First-principles data

MoNiB in Pnma, (210) surface
functional: RPBE
ΔE_C (RPBE): 1.88 eV
ΔE_O (RPBE): -1.11 eV
ΔE_C* − ΔE_O* (RPBE): 2.99 eV

Si: silicon with 1 C, 2 O and 2 H added, structure 0cd91a
functional: PBEsol
ΔE vs. initial structure: -7.31 eV

AuTh2 in #140, (110) surface
functional: GGA-PBE
surface energy σ: 1.26 J/m^2

Cu2Ni3Ca in #191
functional: r²SCAN
remark: the magnetic order is undecided
magnetization M: 0.10 Bohr magnetons per atom

Ni2ScEr2 in #139
functional: r²SCAN
heat of formation: -0.33 eV atom⁻¹

Zn4Cu7S8 in #8
functional: r²SCAN
theoretical energy band gap: 0.00 eV

RhCu2Be2 in Cmmm
functional: r²SCAN
magnetization M: 0.00 Bohr magnetons per atom

kieserite-type MgSeO4·H2O in #15
functional: GGA-PBEsol
V/N: 10.8 Å³/atom